crystal	space group	case	theory	remark	result
Sc4Pt3Ga (11-20) surface	R-3m	9.3 Å film	DFT-HSE06	doubtful: it includes the strain energy of another functional's geometry	surface energy γ 1.24 J m-2
ordered HgSe0.5Te0.5	P3m1	P_Te defect (site 1 of 3), 1 in 9	N12	-	ΔE_sub 1.01 eV
K4Ru2OCl10	I4/mmm	Te_Cl defect (1-fold site), 1 in 20	DFT-HSE06	-	theoretical largest Eg near the Fermi energy 1.304 eV; theoretical energy gap between occupied and unoccupied states 1.304 eV; net spin magnetic moment per cell 1 Bohr magnetons; largest local magnetic moment (spin contribution) 1.126 Bohr magnetons
RbTiSe2	C2/c	(001) surface, 5.5 Å film	DFT-HSE06	-	theoretical band gap 1.78 eV
ZrZn3	P63/mmc	(0001) surface, 10.8 Å film	DFT-r2SCAN	-	vacuum work function 3.85 eV
LiAs	P21/c	H_i^0 defect, 32-atom cell	DFT-HSE06	-	theoretical largest Eg near the Fermi energy 0.676 eV; theoretical energy gap between occupied and unoccupied states 0.000 eV
Ag7Al	P-1	B_i^0 defect, 24-atom cell, Ag-rich	DFT-HSE06	doubtful: it includes the strain energy of another functional's geometry	E_form 2.43 eV
RuRhPt2Al4 (110) surface	P4mm	10.9 Å film	DFT-r2SCAN	-	average DOS within approximately ±0.2 eV of the Fermi level 0.315 states/eV per atom